Simulation summary

tetragonal IrCaNaH6 in P4/nmm, no. 129; PBEsol; formation energy: -0.59 eV/atom
PtPd4Cu3 in Pmmm; vdW-DF-cx (remark: doubtful: it includes the strain energy of another functional's geometry); formation energy: -0.06 eV/atom
triclinic C11H24Cl6Al2Te2 in P-1, no. 2; rVV10; formation energy: -0.44 eV/atom
tetragonal BaK2SiSe4 in I-42m, no. 121; LDA (remark: doubtful: it includes the strain energy of another functional's geometry); formation energy: -1.13 eV/atom
cubic GaHf4Se8 in F-43m, no. 216; TPSS (remark: doubtful: it includes the strain energy of another functional's geometry); formation energy: -1.20 eV/atom
monoclinic Ni7Pd3 in C2/m, no. 12; HSE06 (remark: doubtful: it includes the strain energy of another functional's geometry); formation energy: -0.15 eV/atom
rutile SnO2 in P42/mnm; vdW-DF-cx (remark: doubtful: it includes the strain energy of another functional's geometry); formation energy: -1.88 eV/atom [experimental value: formation enthalpy -138.1 kcal/mol (291 K)]
tetragonal BaSrSb in I4/mmm, no. 139; PBEsol; formation energy: -0.86 eV/atom
H4Pb2CuO4Cl2 in P4mm; PBEsol; formation energy: -1.08 eV/atom
triclinic Ta2Se8ICl in P1, no. 1; LDA (remark: doubtful: it includes the strain energy of another functional's geometry); formation energy: -0.56 eV/atom
tetragonal Rh4MoAl5 in P4/mmm, no. 123; PET-OMat-S (machine-learned potential); formation energy: -0.86 eV/atom
orthorhombic CoZr2Si2 in Immm, no. 71; LDA (remark: doubtful: it includes the strain energy of another functional's geometry); formation energy: -0.96 eV/atom
InGaAl2BSb5 in Cm; PET-OMAD-S (machine-learned potential); formation energy: 0.06 eV/atom
hexagonal GaMnHfC in P-6m2, no. 187, ferromagnetic; RPA@PBEsol (remark: doubtful: it includes the strain energy of another functional's geometry); formation energy: -0.38 eV/atom
RbCrSe2 in C2/c; r2SCAN; formation energy: -0.96 eV/atom
Ti3AlC in Pm-3m; r2SCAN; formation energy: -0.70 eV/atom